Simulation summary

Hf4ZrO10 [C2/m] by HSE06@PBE → computed minimum vertical band gap 5.604 eV